First-principles data

formula & symmetry & case & functional & remark & result \\
\hline
Sr$_{2}$Ni$_{2}$As$_{2}$N & C2/m & (010) face, d$_{slab}$ = 9.9 Å & HSEsol & doubtful: it includes the strain energy of another functional's geometry & surface energy per unit area 1.01 J m⁻² \\
HoH$_{2}$O$_{2}$Cl & P2$_{1}$/m & (010) face, d$_{slab}$ = 3.6 Å & PBEsol+SOC & - & ionization potential (IP) 5.74 eV \\
BaIrGa6 & P4/mmm & - & vdW-DF-C09 & - & DOS near E$_{F}$ (about ±0.4 eV) 0.394 states/eV per atom \\
In$_{3}$Ga$_{2}$As$_{3}$Sb$_{2}$ & Imm2 & (100) face, d$_{slab}$ = 4.3 Å & HSE06 & - & ionization potential (IP) 5.08 eV \\
La$_{2}$BiO$_{2}$ & I4/mmm & - & r²SCAN+D3(BJ) & - & DOS near E$_{F}$ (about ±0.4 eV) 0.165 states/eV per atom \\
Hf$_{2}$TiNi & P4/mmm & - & r2SCAN & - & a-axis lattice constant 3.128 Å; lattice parameter c 7.199 Å; theoretical density 10.93 g/cm³; mean NN distance 2.798 Å; shortest interatomic distance 2.742 Å \\
La$_{2}$RhIn$_{8}$ & Cmmm & Pb$_{In}$ defect (site 1 of 3), sublattice concentration 1/24 & HSE06 & - & substitutional energy 0.03 eV \\
CaPd$_{6}$Bi & P4/mmm & Sr$_{Ca}$ defect, sublattice concentration 1/4 & optB88-vdW & - & DOS near E$_{F}$ (about ±0.4 eV) 0.516 states/eV per atom \\
Ti$_{2}$TaB$_{6}$ & P-31m & - & r2SCAN & - & DOS near E$_{F}$ (about ±0.4 eV) 0.211 states/eV per atom \\
VAlO3 & P21/m & (100) surface, 4.9 Å film & r2SCAN & not the ground state & E$_{vac}$ − E$_{CBM}$ 3.98 eV \\
Co$_{2}$NiAg & P4mm & (110) face, d$_{slab}$ = 5.5 Å & MACE-MPA-0 (machine-learned potential) & - & surface energy per unit area 1.69 J m⁻² \\
HgAsP & R3m & (11-20) face, d$_{slab}$ = 5.2 Å & v2-sregTM & - & E$_{vac}$ − E$_{CBM}$ 3.85 eV \\
YbOBr (ytterbium oxide bromide) & P4/nmm & sheet, number of layers: 3 & r²SCAN+D3(BJ) & 4f levels left out & ionization potential (IP) 7.53 eV \\
SrPd4Si4 & - & (100) film, about 8 Å thick (on the ordered crystal's own axes), with Pt for the outermost Pd & HSE12s+SOC & - & workfunction 4.44 eV \\
Ru$_{5}$CuAl$_{6}$ & Immm & neutral N$_{i}$ defect, relative to the pure elements, supercell of 24 atoms & r²SCAN+rVV10 & - & ΔE$_{f}$ 1.02 eV \\
FrRb$_{2}$Br$_{3}$ & P-3m1 & (10-10) face, d$_{slab}$ = 12.8 Å & SG4 & - & calculated minimum vertical band gap 2.979 eV \\